RhPt2Ni5 [I4/mmm] | r²SCAN | magnetic moment 0.72 μ_B/atom
Al3Ge2LaLu2Ni [Amm2, no. 38] | PBEsol | E_form -0.72 eV/atom
IrNi3Pt3 [R-3, no. 148] | PBEsol | frequency of the lowest Γ-point optical mode (negative values denote imaginary frequencies) 98.32 cm⁻¹
GeLaRh(001) surface [C2/m, no. 12], 20.7 Å film | HSE06 | density of states within about 0.2 eV of the Fermi energy 0.377 states/eV per atom
rock-salt YN [Fm-3m], Au substituting for Y, 1 in 16 | HSE06 | calculated widest band gap in the vicinity of the Fermi level 0.614 eV | calculated energy gap between occupied and unoccupied states 0.000 eV; vs lab value: undoped YN (Fm-3m): band gap 1.5 eV
La2Ni2O5 [C2/c, no. 15], selenium on the oxygen site (4-fold site), 1 in 20 | r2SCAN+rVV10 | total spin magnetic moment of the cell 8 μB | largest local magnetic moment (spin contribution) 1.592 μB
Co8Cu [I4/mmm, no. 139], neutral missing cobalt atom (next to 11 Co and 1 Cu), 27-atom cell | r²SCAN | density of states within about 0.4 eV of the Fermi energy 0.765 states/eV per atom | spin polarisation of the electronic states near the Fermi level -66.17 % | total spin magnetic moment of the cell 42.07 μB | largest local magnetic moment (spin contribution) 1.976 μB
TaMn4Al3 [P4/mmm] | PBEsol | E_form -0.22 eV/atom
Ti2MnIr2NiAl2 [P-4m2] | vdW-DF-cx | density of states within about 0.4 eV of the Fermi energy 0.481 states/eV per atom
Cl3MoS [P-1, no. 2], arsenic on the sulfur site, 1 in 8 | HSE06+D3(BJ) | calculated energy gap between occupied and unoccupied states 1.502 eV | total spin magnetic moment of the cell 7 μB | largest local magnetic moment (spin contribution) 1.082 μB
Mg3CdZn2S6 [R3m] | r2SCAN+rVV10 | calculated widest band gap in the vicinity of the Fermi level 2.382 eV | calculated energy gap between occupied and unoccupied states 2.382 eV
Ni2Si [Pmmn, no. 59], neutral silicon antisite on the nickel site (13-fold site), 36-atom cell | SOGGA11 | density of states within about 0.4 eV of the Fermi energy 0.400 states/eV per atom
Z-phase CrNNb, neutral interstitial boron atom, 24-atom cell, from the pure elements | rSCAN (remark: doubtful: it includes the strain energy of another functional's geometry) | formation enthalpy 1.74 eV
TaW2SnS8, sheet | optPBE-vdW | density of states within about 0.4 eV of the Fermi energy 0.300 states/eV per atom
N2TeU2(101) surface [I4/mmm, no. 139], 3.7 Å film | r²SCAN (remark: doubtful: it includes the strain energy of another functional's geometry) | surface energy 1.08 J/m2
AlZn4(10-11) surface [R-3m, no. 166], 9.6 Å film | HSE06 (remark: doubtful: it includes the strain energy of another functional's geometry) | surface energy 0.78 J/m2
La6PSb5 [C2/m, no. 12], calcium on the lanthanum site (site 2 of 2), 1 in 18 | vdW-DF2 (remark: doubtful) | density of states within about 0.4 eV of the Fermi energy 0.335 states/eV per atom
NTiZr2(010) surface [Immm, no. 71], 4.1 Å film | PBEsol | calculated VBM–CBM gap 0.00 eV
In3S4 [Fd-3m, no. 227] | HSE06 | density of states within about 0.4 eV of the Fermi energy 0.297 states/eV per atom
I3Rb(010) surface [Pnma, no. 62], 13.1 Å film | PBEsol | surface energy 0.07 J/m2
Sr4AuGa [P4/mmm], (110) surface, 10.9 Å film | PBEsol | surface energy 0.51 J/m2
InGaAl2P2As2 [Cm] | r²SCAN | average nearest-neighbor distance around As (CN = 4) 2.493 Å
rock-salt ScSe [Fm-3m, no. 225] | r²SCAN | a-axis lattice constant 5.461 Å; vs lab value: a = 5.398 Å (NaCl type, 298 K)
CaF6Ti(001) surface [Fm-3m, no. 225], 12.3 Å film | HSE12s | calculated VBM–CBM gap 7.31 eV